Task: estimate the r²SCAN result for La<sub>5</sub>AuIn<sub>4</sub> [P4/mmm].
Answer: magnetic moment 0.0 μB/atom

Task: estimate the r2SCAN+rVV10 result for Ag<sub>2</sub>MgCl<sub>6</sub> [P2<sub>1</sub>/c].
Answer: magnetic moment 0.0 μB/atom

Task: estimate the r²SCAN result for Sc6OsO12 [R-3].
Answer: magnetic moment 0.0 μB/atom

Task: estimate the r²SCAN result for Ca<sub>2</sub>MnRh<sub>3</sub> [R-3m].
Answer: magnetic moment 0.0 μB/atom

Task: estimate the r2SCAN+U result for CuRuTaO6 [Pc].
Answer: magnetic moment 0.0 μB/atom

Q: What does r²SCAN give for MnPd<sub>4</sub>Bi [C2/m]?
A: The magnetic moment is 0.0 μB/atom.

Task: estimate the r2SCAN+rVV10 result for C<sub>4</sub>H<sub>12</sub>Cu<sub>3</sub>N<sub>20</sub> [P-1].
Answer: magnetic moment 0.1 μB/atom

Q: What does r2SCAN+rVV10 give for Tl<sub>2</sub>PaU<sub>2</sub>Se<sub>6</sub> [C2/m]?
A: The magnetic moment is 0.6 μB/atom.

Task: estimate the r²SCAN result for ZrGaAl<sub>6</sub> [Cmmm].
Answer: magnetic moment 0.0 μB/atom

Task: estimate the r²SCAN result for YCoRh<sub>2</sub>Ga<sub>4</sub> [R-3m].
Answer: magnetic moment 0.0 μB/atom

Task: estimate the r²SCAN result for Gd<sub>2</sub>UN<sub>4</sub> [Pbam].
Answer: magnetic moment 0.0 μB/atom

Task: estimate the r2SCAN+rVV10 result for C<sub>12</sub>H<sub>12</sub>Br<sub>2</sub>CuN<sub>2</sub> [C2/c].
Answer: magnetic moment 0.0 μB/atom

Q: What does r²SCAN give for Li2PaMoO6 [P-1]?
A: The magnetic moment is 0.1 μB/atom.

Q: What does r²SCAN give for La<sub>3</sub>Co<sub>4</sub>Ga<sub>4</sub> [I-43m]?
A: The magnetic moment is 0.0 μB/atom.

Task: estimate the r2SCAN+rVV10 result for CsLiPuBr<sub>6</sub> [P-31c].
Answer: magnetic moment 0.4 μB/atom

Q: What does r²SCAN give for Mn<sub>2</sub>PtGa [P4/mmm]?
A: The magnetic moment is 0.0 μB/atom.